{"compound": "AgxCu1−xGaO2 (x = 0.367)", "space_group": "R-3m, #166", "system": "statistically disordered mixed crystal", "method": "r²SCAN", "average Ag–O bond length [Å]": 2.05, "average Cu–O bond length [Å]": 1.88}
{"compound": "Sr3In2P4", "space_group": "Pnnm, #58", "system": "vanadium dopant on an In site", "method": "r²SCAN+rVV10 with HSE06 band edges", "charge-state transition level (+/2+) referenced to the VBM [eV]": 0.17, "charge-state transition level (+/2+) under the CBM [eV]": 1.16, "charge-state transition level (0/+) referenced to the VBM [eV]": 0.60, "charge-state transition level (0/+) under the CBM [eV]": 0.73, "charge-state transition level (−/0) referenced to the VBM [eV]": 1.32, "charge-state transition level (−/0) under the CBM [eV]": 0.01}
{"compound": "Ba2AgSi3", "space_group": "Fddd, #70", "system": "Ga dopant on a Si site, site 32h at 0.11 0.3 0.88", "method": "r²SCAN with HSE06 band edges", "number of unpaired electrons (q = 0)": 1, "number of unpaired electrons (q = -1)": 0.00}
{"compound": "barium orthotitanate", "space_group": "P21/c, #14", "system": "Cr dopant on a Ti site", "method": "r²SCAN with HSE06 band edges", "remark": "Its formation energy is below zero at every Fermi level, so either the crystal takes up this defect in bulk, or a competing phase that would limit it isn't listed", "number of unpaired electrons (q = +2)": 0.00, "number of unpaired electrons (q = +1)": 1, "number of unpaired electrons (q = 0)": 2, "number of unpaired electrons (q = -1)": 3, "number of unpaired electrons (q = -2)": 4, "number of unpaired electrons (q = -4)": 4}
{"compound": "C7H9BrCuN (110)", "space_group": "C2/c, #15", "system": "terminated by a half-occupied layer of H over H (out of CH), CH (out of C2H), H, H, a half-occupied layer of C, C, C (out of C2H), C (out of CH), 3 H, C, a half-occupied layer of H and C, from the bulk band edges", "method": "HSE06", "ionization potential [eV]": 4.19}
{"compound": "Mg2Si2As3P", "space_group": "C2, #5", "system": "Nb dopant on a Si site", "method": "HSE06", "charge-state transition level (0/+) referenced to the VBM [eV]": 0.68, "charge-state transition level (0/+) under the CBM [eV]": 1.15, "charge-state transition level (−/0) referenced to the VBM [eV]": 1.62, "charge-state transition level (−/0) under the CBM [eV]": 0.21}
{"compound": "Heusler Co2NbAl (100)", "system": "terminated by NbAl over 2 Co", "method": "r²SCAN", "workfunction [eV]": 4.18}
{"compound": "Ba2MgB6O12", "space_group": "R-3, #148", "system": "N dopant on an O site, site 18f at 0.05 0.22 0.41, in the growth that favours it most", "method": "r²SCAN with HSE06 band edges", "defect formation energy at mid-gap [eV]": 1.63}
{"compound": "Mg2HgCdSe4", "space_group": "I-42m", "system": "(001) surface, ending in Hg (out of HgCd) over 2 Se, from the bulk band edges", "method": "HSE06", "CBM depth below vacuum [eV]": 4.37}
{"compound": "Ca2Ni12P7 (0001)", "space_group": "P-6, #174", "system": "terminated by CaNi6P4 over CaNi6P3", "method": "r²SCAN", "workfunction [eV]": 4.41}
{"compound": "Na14Cd2O9", "space_group": "P-3, #147", "system": "C dopant on an O site, site 6g at 0.04 0.69 0.66, in the growth that favours it most", "method": "r²SCAN with HSE06 band edges", "remark": "further charges may be stable", "defect formation energy at mid-gap [eV]": 4.61}
{"compound": "BaCaCoN2 (010)", "space_group": "C2/m, #12", "system": "terminated by BaCaCoN2 over BaCaCoN2", "method": "r²SCAN", "surface energy per unit area [J/m^2]": 0.67}
{"compound": "TaNiB2", "space_group": "Pnma, #62", "system": "silicon dissolved at low concentration", "method": "r²SCAN", "remark": "it replaces B", "solution energy E_sol at solute saturation [eV]": 1.70, "solute-induced volume change [Å³ per solute atom]": 8.1}
{"compound": "bixbyite indium(III) oxide", "system": "diffusion of interstitial Mn, doubly positive, unpaired electrons: 5", "method": "r²SCAN", "3D migration barrier [eV]": 0.74}
{"compound": "potassium phosphide (10-11)", "space_group": "P63/mmc, #194", "system": "terminated by K over 2 K", "method": "r²SCAN+rVV10", "depth of empty surface states below the conduction band minimum [eV]": 0.31, "isotropic surface stress f (tensile positive) [N/m]": 0.4}
{"compound": "4H-silicon carbide", "space_group": "P63mc, #186", "system": "Sc dopant on a Si site neighboring a Ti dopant on a Si site", "method": "HSE06", "binding energy (positive means attraction) for (Sc_Si-Ti_Si)[0] from Sc_Si[0] + Ti_Si[0] [eV]": 0.09, "binding energy (positive means attraction) for (Sc_Si-Ti_Si)[−] from Sc_Si[−] + Ti_Si[0] [eV]": 0.13}
{"compound": "D019 MoCo3", "system": "neutral Co vacancy, Co-rich", "method": "r²SCAN", "E_form [eV]": 1.87}
{"compound": "BaFe2IrO6(O2)", "space_group": "P-1, #2", "method": "r²SCAN", "formation energy [eV atom⁻¹]": -1.40}
{"compound": "Sr4As2Te (111)", "space_group": "Fd-3m, #227", "system": "terminated by a half-occupied layer of As over Te, from the bulk band edges", "method": "HSE06", "CBM depth below vacuum [eV]": 3.29}
{"compound": "orpiment (arsenic(III) sulfide)", "system": "As on the S site, site 4e at 0.06 0.71 0.12", "method": "r²SCAN+rVV10 with HSE06 band edges", "remark": "further charges may be stable", "charge-state transition level (+/3+) referenced to the VBM [eV]": 0.39, "charge-state transition level (+/3+) under the CBM [eV]": 2.33, "charge-state transition level (0/+) referenced to the VBM [eV]": 0.48, "charge-state transition level (0/+) under the CBM [eV]": 2.24, "charge-state transition level (−/0) referenced to the VBM [eV]": 1.39, "charge-state transition level (−/0) under the CBM [eV]": 1.34}
{"compound": "B-Ta2O5", "space_group": "C2/c", "system": "As on Ta's site, in the growth that favours it most", "method": "r²SCAN with HSE06 band edges", "defect formation energy at mid-gap [eV]": 1.69}
{"compound": "Ba5V5O14", "space_group": "P-3m1", "system": "(01-11) surface, ending in Ba over O", "method": "r²SCAN", "workfunction [eV]": 1.98}
{"compound": "zinc oxysulfate", "space_group": "P21/m, #11", "system": "C dopant on an O site, site 2e at 0.63 0.25 0.26, in the growth that favours it most", "method": "r²SCAN with HSE06 band edges", "defect formation energy at mid-gap [eV]": 4.40}
{"compound": "MgZnSe2", "space_group": "Pmn21, #31", "system": "Zn on the Se site, site 2a at 0 0.43 0.13, in the growth that favours it most", "method": "r²SCAN+rVV10 with HSE06 band edges", "defect formation energy at mid-gap [eV]": 2.76}